Computed values

hydroxylated (101) face of α-cristobalite SiO2 with 4.9 OH nm⁻² present as single silanols, band of the O-H stretch of OH bonded to Hf (one mode per cell) at the reacting site after the step Hf-O-H* + ZnEt2 → Hf-O-ZnEt* + C2H6 (earlier: HfCl4 binds at O-H and loses Cl as HCl, then H2O replaces the grafted group's Cl with OH, releasing HCl (three times)), lateral cell size 1.6 nm² by r²SCAN+rVV10 (remark: the product may have lower forms) -> avg. bond length (stretching bonds) 0.958 angstrom, Cartesian force constant of the bonded pair projected onto the bond axis 51.3 eV/Å²